At the PBE level, Cd4ZnTe5 (Imm2) (-4.5% biaxial strain in the (001) plane, other dimensions held) shows a directional harmonic mean hole mass ⟨1/mh*⟩⁻¹ of 0.171 m₀, a strain energy Es of 38.77 meV/atom and an average in-plane stress (tensile positive) of -4.391 GPa.